Simulation summary

According to r2SCAN with a full core hole, an O atom (of a hydroxyl; neighbours In at 2.15 Å (which has 6 O), In at 2.25 Å (6 O), In at 2.51 Å (6 O); H at 0.991 Å; 0.99 Å from the defect) at interstitial H (charge +1; as a hydroxyl; nearest metals In at 2.5 Å, In at 2.7 Å, Ga at 2.7 Å, Ga at 2.9 Å and In at 3.1 Å) in glassy InGaZnO4 (1 eV broadening, energy scale calibrated to ZnO's measured peak) (remark: such values missed their lab check; a learned potential made the glass) has a photon energy at which the O K-edge absorption cross section first reaches 0.25 Mb of 533.47 eV, an O K-edge absorption centroid position in the 528–548 eV window of 538.96 eV, an O K-edge XANES peak energy (peak 1 of 2) of 535.1 eV and a position of the 2nd of 2 oxygen K-edge absorption peaks of 539.2 eV.